First-principles data

Fe73B17Y10 glass by r2SCAN meta-GGA (remark: a learned potential made the glass; the density missed its lab check) -> Young's modulus E 128.912 GPa, mean coordination by solid-angle shells 11.995, mean bond length by solid-angle shells 2.593 Å
amorphous W59Mo31B10 by r2SCAN meta-GGA (remark: a learned potential made the glass) -> Young's modulus E 173.947 GPa